Computed values

When ZnEt2 adsorbed on α-cristobalite SiO2(101) with 2.4 OSiMe3 and 2.4 OH per nm² (associative (non-dissociative) adsorption at 0.61 nm⁻²) is calculated with RPA@PBEsol//r2SCAN+rVV10 (remark: not checked against measurements; distant slab atoms move, so it may depend on the cell's size; one of several forms of this termination), the adsorption energy E_ads (negative = exothermic) is -0.53 eV.
We ran HSE06-D3//r2SCAN+rVV10 on C2H4 adsorbed on fluorinated α-Al2O3(0001), with 15.3 bridging F per nm² (coverage 0.73 per nm², intact) (remark: not checked against measurements) and found that its adsorption energy E_ads (negative = exothermic) is -0.21 eV.
When benzotriazole adsorbed on Si(100)-(2×1), with one Cl on each dimer atom (coverage 0.85 per nm², intact) is calculated with HSE06-D3//r2SCAN+rVV10 (remark: not checked against measurements), the adsorption energy E_ads (negative = exothermic) is -0.45 eV.
When O₃/a-HfO₂ (6.7 F nm⁻²) (associative (non-dissociative) adsorption at 0.84 nm⁻²) is calculated with r2SCAN+rVV10 (remark: not checked against measurements; the gap nearly closes, so it's sensitive to the cell and method; one small patch, and a learned potential made the glass; the surface is metastable, as it has a lower form), the adsorption energy E_ads (negative = exothermic) is -1.02 eV.